Calculated properties

Q: What does GGA-PBEsol give for Co2Se3 [P2_1/m] (under uniaxial strain of +1% in the [001] direction)?
A: The average volume per atom is 16 Å3/atom.

Task: estimate the optPBE-vdW result for CaMg2AsSb [P3m1].
Answer: average volume per atom 26 Å3/atom

Q: What does PET-OMat-S (machine-learned potential) give for CuCo2Sn2 [Pmma] ((100) biaxial strain, ε = +0.8%)?
A: The average volume per atom is 16 Å3/atom.

Task: estimate the GGA-PBEsol result for Fe2NiB [I-4] (under uniaxial strain of +1.5% in the [100] direction).
Answer: average volume per atom 9 Å3/atom

Task: estimate the GGA-PBEsol result for Mo2As3 [C2/m] (under uniaxial strain of +1% in the [001] direction).
Answer: average volume per atom 17 Å3/atom

Task: estimate the GGA-PBEsol result for InPbGaF6 [P312].
Answer: average volume per atom 18 Å3/atom

Q: What does GGA-PBEsol give for NbMn2Ga [Fm-3m] (NM calculation)?
A: The average volume per atom is 13 Å3/atom.

Q: What does MACE-MPA-0 (machine-learned potential) give for SrCaBi6 [Cmmm] (Cmmm-type ordering)?
A: The average volume per atom is 32 Å3/atom.

Task: estimate the r²SCAN result for Mn3Si2Te6 [P-31c] (remark: not the ground state).
Answer: average volume per atom 28 Å3/atom

Q: What does GGA-PBEsol give for Rb2NaP [P6_3/mmc]?
A: The average volume per atom is 33 Å3/atom.

Task: estimate the SevenNet-l3i5 (machine-learned potential) result for TiNbMoCu [Pmmm] ((001) biaxial strain, ε = +1.5%).
Answer: average volume per atom 16 Å3/atom

Task: estimate the r²SCAN result for BaCaRh4In2 [P2/m] ((001) biaxial strain, ε = +1.2%).
Answer: average volume per atom 25 Å3/atom